DFT results

Formula  Space group  System  Functional  Remark  Result
bare (111)-oriented aluminum surface  -  C atom (in C5H5; bonded to H and 2 C; one of 4 alike) of the adsorbed product of the step CoCp2 → Co(C5H5)* + C5H5*, coverage 0.91 × 10¹⁴ cm⁻²  r²SCAN on r²SCAN+rVV10 geometries  the product may have lower forms  Bader atomic charge q(C) in the electronic ground state -0.18 e; final-state Bader charge of C, including the core-hole charge -1.30 e; gain in QTAIM electron population of the adsorbate due to the core hole (exaggerates the charge transfer) 0.56; spread of initial-state C 1s binding-energy shifts over like sites (maximum minus minimum) 0.25 eV
amorphous In-Ga-Zn oxide (In:Ga:Zn = 5:1:6)  -  O atom (bonded to 2 In and 2 Zn; 3.03 Å from the defect) at an O vacancy holding one H (charge -1; as H on metal; the missing O was bonded to 3 In and 1 Zn; nearest metals Zn at 1.7 Å, In at 1.9 Å, In at 2.7 Å, Zn at 3.1 Å and In at 3.2 Å)  HSE06 on r²SCAN geometries  such values missed their lab check; a learned potential made the glass; metals trap two of the electrons, and in HSE06 such forms are almost never as stable as charge +1  nuclear quadrupole coupling constant C_Q of ¹⁷O -3.04 MHz
Si3H8* → SiH3SiH2* + SiH3* on Mo3Si(110) with Si termination and a CO precoverage of 3.0 per nm²  -  slab area 1.35 × 10⁻¹⁴ cm² per cell  harmonic transition-state theory on RPBE//rev-vdW-DF2  an adsorbate has partly split  log10 of the site-normalized backward rate constant in s⁻¹ at unit coverages, 300 °C 1.2
amorphous Ga-Zn oxide (Ga:Zn = 2:1)  -  Ga atom (neighbours O at 1.84, 1.84 and 1.93 Å; H at 1.55 Å; nearest metal Ga at 2.70 Å; 1.55 Å from the defect) at an O vacancy with one H 3.4 Å away (charge +1; as H on metal; the missing O was bonded to 2 Ga and 1 Zn; the metals nearest to the vacant site are Ga at 1.7 Å, Ga at 2.0 Å, Zn at 2.1 Å, Ga at 3.3 Å and Zn at 3.4 Å)  HSE06 ΔSCF on r²SCAN geometries  not checked against measurements; a learned potential made the glass; without the cell's charged background, about 0.2 eV higher per unit of positive charge  Ga 2p core-level shift (CLS) from the mean Ga binding energy in the pristine film -0.40 eV
monoclinic P21/c HfO2 with 6.25% cation-site Sr doping and 3.12% of O sites vacant for charge compensation  -  epitaxially strained to the (001) plane of the polar phase at 0% biaxial strain, in its own lowest-energy orientation, single Hf30Sr2O62 SQS  r2SCAN meta-GGA  not checked against measurements  energy relative to the polar o-phase (Pca2_1) film -9.1 meV per formula unit
bare NiSi(010), in the setting Pnma, whose b is the shortest axis  -  surface Ni atom (bonded to 4 Si, and to Cl of the adsorbate; 0.2 Å above the adsorbate-free surface's top heavy atom; one of 2 alike) beside intact adsorbed GeCl4, coverage 0.89 per nm²  r²SCAN+rVV10  the thin slab distorts; the surface is metastable, as it has a lower form; partly dissociated, with a bond stretched by over 18%; at best metastable, as a reacted form is lower  shortest Ni–Si bond length 2.26 Å; longest Ni–Si bond 2.36 Å; substrate–adsorbate bond distance d(Ni–Cl) 2.30 Å
amorphous In-Ga-Zn oxide (In:Ga:Zn = 1:3:6)  -  Ga atom (bonded to 4 O; 2.96 Å from the defect) at an O vacancy (charge +2; the missing O was bonded to 1 Ga and 3 Zn; nearest metals Zn at 2.0 Å, Zn at 2.5 Å, Zn at 2.8 Å, Zn at 2.8 Å and Ga at 3.0 Å)  r2SCAN meta-GGA  not checked against measurements; a learned potential made the glass; includes a lasting rearrangement of the glass; without the cell's charged background, about 0.2 eV higher per unit of positive charge; with the core hole its sign may differ  initial-state ΔBE(Ga 1s) vs. the Ga mean in the defect-free film -0.29 eV; Ga 1s binding energy shift in the initial-state approximation, relative to the same atom without the defect -0.09 eV
a-InGaZnO (In:Ga:Zn = 2:3:1)  -  O atom (of a hydroxyl; neighbours Ga at 1.86 Å (which has 4 O), In at 2.11 Å (6 O); H at 1.023 Å; 1.02 Å from the defect) at interstitial H (charge +1; as a hydroxyl; nearest metals Ga at 2.3 Å, In at 2.6 Å, In at 2.7 Å, In at 2.9 Å and In at 2.9 Å), 1 eV line broadening, absolute energy scale set by the measured peak of ZnO  r²SCAN with a full core hole  such values missed their lab check; a learned potential made the glass  leading-edge position of the O K-edge XAS at σ_abs = 0.25 Mb 533.29 eV; spectral centroid Ec of the oxygen K-edge absorption in the range 528 to 548 eV 539.76 eV; O K-edge NEXAFS peak position (1st of 3) 534.5 eV; O K-edge NEXAFS peak energy (2nd peak out of 3) 537.3 eV; O K-edge photoabsorption peak location (no. 3 of 3) 540.3 eV
Rh  Fm-3m  suspended (110)-oriented film, 1.21 nm in thickness,, 9 atomic layers thick, top surface covered by an ordered fluorine overlayer at 9.8 atoms nm⁻²  r2SCAN meta-GGA  this method missed its lab check on elements' work functions; magnetic here, unlike the bulk, perhaps spuriously  (Φ_top + Φ_bottom)/2 5.90 eV
monoclinic HfO2  -  complex formed by a zirconium-for-hafnium substitution and a lutetium-for-hafnium substitution, charge +1, spin 1, about C1 symmetry, nucleus: O with 2 Hf at 2.11 to 2.27 Å and 1 Lu at 2.25 Å, with the most spin  PBEsol on HSE06 geometries  -  ¹⁷O isotropic hyperfine coupling constant -9.89 MHz; axial component of the ¹⁷O hyperfine tensor, (A∥ − A_iso)/2 -31.2 MHz; ¹⁷O nuclear quadrupole coupling e²Qq/h -6.47 MHz; integrated spin magnetization in the atom's Voronoi volume 0.486 electrons
hydroxylated α-Al2O3(0001), with 15.3 bridging OH per nm²  -  reaction O-H* + GeH4 → O-GeH3* + H2 (first ligand exchange), 1.37 nm² cell  transition-state theory on r²SCAN+rVV10  this method missed its lab check on barriers  log10 of the pseudo-first-order rate constant (s⁻¹) for reaction of a free site with the gas at 1 Torr and 100 °C -21.8; log10 of the pseudo-first-order rate constant (s⁻¹) for reaction of a free site with the gas at 1 Torr and 200 °C -16.8; log10 of the pseudo-first-order rate constant (s⁻¹) for reaction of a free site with the gas at 1 Torr and 300 °C -13.5; log10 of the pseudo-first-order rate constant (s⁻¹) for reaction of a free site with the gas at 1 Torr and 400 °C -11.2; log_10 k(100 °C) for barrier crossing by the adsorbed reactant (k in s⁻¹) -15.8; log_10 k(200 °C) for barrier crossing by the adsorbed reactant (k in s⁻¹) -10.2
VAl3  I4/mmm  D0₂₂, ideal tension in [100], relaxed transverse and shear stresses  r2SCAN meta-GGA  run without spin, though a magnetic state lies lower at the highest stress; past the first instability in r2SCAN  lateral strain normal to both the tensile axis and [010] at 13.8% elongation 0.6 %; lateral strain normal to both the tensile axis and [010] at 15% elongation 1.0 %; lateral strain normal to both the tensile axis and [010] at 15.6% elongation 1.3 %; lateral strain normal to both the tensile axis and [010] at 16.2% elongation 2.2 %; lateral strain normal to both the tensile axis and [010] at 17.5% elongation 7.2 %
bilayer of GaSe-type GaInS2 (S-Ga-In-S from the bottom) on SnSe2 in AbC AccA stacking  -  sites labeled bottom to top, uppercase for anions and lowercase for cations, strained to the same lattice parameter  HSE06 on r²SCAN+rVV10 geometries  not checked against measurements  Ev relative to the top-surface vacuum level (maximum at k = 0.22 × ΓM from Γ) -6.746 eV; projected weight of the highest-energy valence band state on layer 1 from the bottom 100 %; projected weight of the highest-energy valence band state on layer 2 from the bottom 0.00 %; conduction band minimum at M relative to the top vacuum level -5.336 eV; wavefunction weight on layer 1 from the bottom at the conduction band edge Ec 97 %; wavefunction weight on layer 2 from the bottom at the conduction band edge Ec 3 %
Si–N bond cleavage by aqueous H2F3⁻ in the silicon nitride cluster model Si(NHSiH3)F2-NHSiH3  -  3 extra explicit H2O, [etchant] = 1 M, associative pathway  ωB97M-V/SMD//B3LYP-D4  this method missed its lab check  Gibbs free energy of the reactant complex relative to the separated reactants at 25 °C 27.0 kJ mol⁻¹; first transition-state free energy with respect to infinitely separated reactants (silicon–fluorine bond formation and hydrogen transfer, 25 °C) 41.1 kJ mol⁻¹; Gibbs free energy of the first intermediate (adduct) relative to the separated reactants at 25 °C 3.3 kJ mol⁻¹; relative Gibbs energy of TS2 (2 H transfers, 25 °C, separated reactants = 0) 8.4 kJ mol⁻¹; relative Gibbs energy of the adduct INT2 (25 °C, separated reactants as zero) -10.5 kJ mol⁻¹; Gibbs free energy change from the separate reactants to transition state 3 (forming the Si–F bond and transferring H) at 25 °C 3.0 kJ mol⁻¹
TiSi  Pnma  (011) surface plane, Ti atom 0.85 Å below the outermost atom of a 17.6 Å FeB-type slab (b < c < a), relaxed in 1×1, cleaved between planes 0.62 Å apart, Si-terminated on both faces  r2SCAN meta-GGA  r2SCAN probably overstates the clean faces' magnetism  vertical shift from the bulk lattice site (positive towards the vacuum) -0.09 Å; lateral atomic relaxation from the bulk-truncated position 0.05 Å; QTAIM atomic charge 1.16 e; shortest Ti-Si interatomic distance 2.535 Å; atomic magnetic moment 0.43 μ_B
La/Ta co-substituted Pca2₁ Hf0.5Zr0.5O2 (La on 6.25% of cation sites, Ta on 6.25% of cation sites)  -  (001) layer strained biaxially by +2%, random alloy modelled by a single Hf14Zr14La2Ta2O64 SQS, no domain walls, long axis as 1 and polarization direction as 3, fluorite taken as the nonpolar reference  DFT-LDA  not checked against measurements  stiffness matrix element C44 82 GPa; stiffness matrix element C55 72 GPa; stiffness matrix element C66 104 GPa